- Mo growth on Mo(110) by thermal ALD, half-cycle A: MoO2F2, half-cycle B: Zn(C2H5)2, doses: 10 Pa for 2 s then 100 Pa for 10 s, with 5 s purges: a mean-field microkinetic model on RPBE//rev-vdW-DF2 (worse than guessing on published processes) (remark: this model missed its lab check; saturation is unsure, as dense layers rebuild the surface; no growth of Mo, with solid C favoured; that may be false, as this functional puts deposition too far uphill) net Mo growth per cycle (100 °C) 0.00 atoms/nm²